alpha-mercurous molybdate / DFT-LDA / hole effective mass (harmonic mean over directions) 0.522 m_0
LiPN2 (110) surface (space group #122), 9.7 Å thick / HSE06@PBE / E_vac − E_CBM 2.64 eV
C40 niobium disilicide, As incorporated on the Si sublattice (As(Si)), 5.56% As doping / DFT (PBE) / DOS near EF (about ±0.4 eV) 0.332 states/eV per atom
indium oxide (010) surface (space group #60), 11.0 Å thick / r2SCAN+D3(BJ)-ATM / surface energy per unit area 1.73 J/m^2
Y2Sc2InN5 (110) surface (space group #139), 7.1 Å thick / DFT-LDA / theoretical lowest direct band-gap energy E_dir 0.837 eV
ordered W0.5Mo0.5Sb (11-20) surface (space group #187), 7.1 Å thick / DFT (PBE) / mean nearest-neighbor separation 2.542 Å / vertical distance between the film's topmost and bottommost nuclei 6.854 Å / separation of the closest pair of atoms 2.267 Å
NbMnP (010) surface (space group #62), 3.6 Å thick / r2SCAN meta-GGA (remark: doubtful: it includes the strain energy of another functional's geometry) / surface energy per unit area 2.28 J/m^2
Na3AgIn2 (space group #227), Zn incorporated on the Ag sublattice (Zn(Ag)), site fraction 1/4 / PET-OMAD-S (machine-learned potential) / substitutional energy 0.21 eV